Within r2SCAN+rVV10, Cs2ReBr5F (I4mm) is found to have an effective mass of holes in the a–b plane of 4.1 m0 and a hole effective mass along the c axis of 2.4 m0.

Ca5In2Sn (I4/mcm) was studied in DFT (r2SCAN), where its ε2^inter(0.5 eV) equals 38, its ε2^inter(0.75 eV) equals 26, its ε2^inter(1 eV) equals 16, its ε2^inter(1.25 eV) equals 17, its ε2^inter(1.5 eV) equals 20 and its ε2^inter(2 eV) equals 16.